DFT results

wurtzite AlN (space group P63mc), Li on Al's site next to Ti on Al's site, charge 0, spin 1/2, about Cs symmetry, nucleus: Al with 4 N at 1.87 to 1.91 Å, 1.89 Å from the atom with the most spin, mean of 2 alike by HSE06 hybrid DFT (remark: the isotropic part lacks core polarization) -> ²⁷Al Fermi contact coupling A_iso -27.0 MHz, b(²⁷Al) = (A_∥ − A_iso)/2 1.00 MHz